r2SCAN+rVV10 gives Ba2PtBi6 [P-3m1] a calculated band gap with spin-orbit coupling of 0.00 eV. r²SCAN predicts that Pb2CdPtO6 [Cmmm] has a calculated band gap with spin-orbit coupling of 0.00 eV. HSE06 gives Sr6La2Al5Ta3O24 [R-3m] a calculated band gap with spin-orbit coupling of 4.96 eV. r²SCAN predicts that HfTi6Nb [Amm2] has a calculated band gap with spin-orbit coupling of 0.00 eV.